First-principles data

Q: What does PBEsol give for a neutral Mo vacancy in WMoGe2Si2 in P4mm (24-atom cell)?
A: The D(E) averaged from about 0.4 eV below to about 0.4 eV above E$_{F}$ is 0.231 states/eV per atom.

Q: What does LAK give for trigonal Al$_{2}$Cu in P-3m1?
A: The D(E) averaged from about 0.4 eV below to about 0.4 eV above E$_{F}$ is 0.244 states/eV per atom.

Q: What does PBE+D3(BJ) give for the Mo$_\text{V}^{0}$ defect in trigonal MoS$_{2}$Te$_{2}$V in P3m1 (24 atoms per supercell) (remark: doubtful)?
A: The D(E) averaged from about 0.4 eV below to about 0.4 eV above E$_{F}$ is 0.343 states/eV per atom and the spin polarization near the Fermi level is -22.56 %.

Q: What does PBEsol give for the V$_\text{Si}^{0}$ defect (next to 4 Ni) in orthorhombic CoNi$_{3}$Si$_{8}$ in Cmmm (24 atoms per supercell)?
A: The D(E) averaged from about 0.4 eV below to about 0.4 eV above E$_{F}$ is 0.263 states/eV per atom.

Task: estimate the LDA result for orthorhombic Si$_{4}$TaTi in F222.
Answer: D(E) averaged from about 0.4 eV below to about 0.4 eV above E$_{F}$ 0.293 states/eV per atom

Q: What does PBEsol give for TiAl3O6 in R3 (remark: doubtful)?
A: The D(E) averaged from about 0.4 eV below to about 0.4 eV above E$_{F}$ is 0.339 states/eV per atom and the spin polarization near the Fermi level is 97.67 %.

Q: What does PBE+D3(BJ) give for the Te$_\text{Se}^{0}$ defect in hexagonal SeTeV in P-6m2 (24 atoms per supercell)?
A: The D(E) averaged from about 0.4 eV below to about 0.4 eV above E$_{F}$ is 0.641 states/eV per atom, the spin polarization near the Fermi level is -21.80 %, the net spin magnetisation per cell is 6.403 Bohr magnetons and the maximum site-projected spin moment is 0.851 Bohr magnetons.

Task: estimate the PBEsol result for the Ga$_\text{Si}$ defect (site 2 of 4) in orthorhombic C$_{5}$GeSi$_{6}$ in Pmm2 (x_Ga = 4.17%).
Answer: D(E) averaged from about 0.4 eV below to about 0.4 eV above E$_{F}$ 0.057 states/eV per atom